{"compound": "antifluorite potassium telluride", "system": "uniaxially strained by +1% along [001]", "method": "DFT-PBEsol", "ΔE vs. the undeformed cell [meV atom⁻¹]": 0.128, "uniaxial stress (tension positive) [GPa]": 0.191}